Simulation summary

compound, system, method, remark, result
Al(CH3)3Br adsorbed on Mo(111), -, rev-vdW-DF2, "some starts fell apart, so it may be short-lived", q_ads (Bader) -0.64 e; adsorption-induced work function change at a coverage of one adsorbate per 1.2 nm² -0.03 eV; highest harmonic wavenumber of the adsorbate 3024 cm-1
"SiCl4 on Ru(0001) precovered with 0.25 ML O in hcp sites, (2×2) cell", "coverage 0.99 per nm², intact", r2SCAN+rVV10, "at best metastable, as a reacted form is lower in r2SCAN+rVV10", adsorbate net charge from Bader analysis 0.02 e; work function shift upon adsorption -0.56 eV